Computed values

[SCAN] KNaCr2Se4 in No. 12, FM state: maximum local spin moment = 2.905 μ_B
[r2SCAN meta-GGA] Cu6V2O7 in P21/c: maximum local spin moment = 1.130 μ_B
[DFT-LDA] siderite (FeCO3) in R-3c: maximum local spin moment = 3.390 μ_B; vs measured: ordered moment = 5 μB (calcite type, for Fe, neutron diffraction)
[DFT (PBEsol)] SrV2P4O14 in P-1, +1.5% uniaxial strain along [010], other dimensions held: maximum local spin moment = 1.862 μ_B, E_strain = 1.078 meV per atom, uniaxial stress (+ tensile, − compressive) = 2.409 GPa